{"compound": "clean monoclinic HfO2(-111) surface", "system": "surface Hf atom (bonded to 6 O, and to C of the adsorbate; 0.8 Å below the adsorbate-free surface's top heavy atom) beside intact adsorbed AlMe3, adsorption density 0.76 nm⁻²", "method": "PBEsol ΔSCF on r2SCAN+rVV10 geometries", "remark": "its lab check passed, but had no case like this; its calibration, in a metal, may not carry over; less sure for a transition metal in a compound", "Hf 4f7/2 core ionization energy (relative to the vacuum level of the surface with no adsorbate, calibrated using one experimental peak) [eV]": 21.25}